{"formula": "orthorhombic BaGa2SeSTe2", "sg": "Ama2", "xc": "PBEsol", "mean electron effective mass [m_e]": 0.35}
{"formula": "hexagonal Ag3B", "sg": "P6322", "xc": "PBEsol", "remark": "doubtful", "phonon-limited resistivity at 300 K [μΩ cm]": 80.8}
{"formula": "monoclinic PdGeSe4", "sg": "P2/m", "xc": "HSE06+D3(BJ)", "bulk modulus [GPa]": 44}
{"formula": "monoclinic ZnAl2SnN4", "sg": "Pm", "xc": "MS1", "volume [Å³/atom]": 12.0}
{"formula": "Fr2WOCl5", "sg": "I4mm", "case": "at 4 GPa", "xc": "PET-MAD-S 1.6 (machine-learned potential)", "volume [Å³/atom]": 25.6}
{"formula": "Ca2LaO3", "sg": "P-3m1", "xc": "r2SCAN", "elastic constant C33 [GPa]": 218.5, "elastic constant C44 [GPa]": 80.12, "Poisson's ratio (Hill average)": 0.243, "longitudinal speed of sound in a polycrystal [km/s]": 6.620, "transverse speed of sound in a polycrystal [km/s]": 3.859, "elastic Debye temperature [K]": 518.3}
{"formula": "orthorhombic RbNa2P", "sg": "Pmmn", "xc": "PBEsol+D3(BJ)", "formation energy [eV/atom]": -0.37}
{"formula": "trigonal InGa4AlAs6", "sg": "P3m1", "xc": "B3LYP", "calculated smallest direct gap [eV]": 1.293}